VCo3 [Pm-3m] ((111) plane strained biaxially by +2%) was studied in MEAM (force field), where its E_strained − E_unstrained equals 8.015 meV atom⁻¹ and its mean in-plane stress (negative in compression) equals 5.541 GPa.
Within MACE-MPA-0 (machine-learned potential), ordered Ag2ZnSn0.5Si0.5O4 [P1] ((100) in-plane biaxial strain of -2.4%, no out-of-plane cell relaxation) is found to have an E_strained − E_unstrained of 10.53 meV atom⁻¹ and a mean in-plane stress (negative in compression) of -5.142 GPa.